Within r2SCAN+rVV10, Sc8SnSb5 in I-4 is found to have a mass per unit volume of 5.51 g/cc, an energy relative to competing phases of 19 meV per atom, a cohesive energy per atom of 4.65 eV/atom and a density of states at the Fermi energy of 0.46 per eV per atom.